First-principles data

- quartz (silica) in P3$_{2}$21, #154, $\mathrm{P_{O}}$ center, total magnetization (μB): 1 for q = +2, 2 for q = +1, metastable minimum for q = +1: DD-r2SCAN (remark: it has rearranged away from the named sites; one vibration describes it poorly; such values missed their lab check) Huang Rhys factor (charge +2, from the geometry of charge +1) 49, effective phonon energy (charge +2, along the +2/+1 configuration coordinate) 34 meV, Huang Rhys factor (charge +1, from the geometry of charge +2) 220, effective phonon energy (charge +1, along the +2/+1 configuration coordinate) 15 meV, emission width at 0 K (electron capture at charge +2) 0.71 eV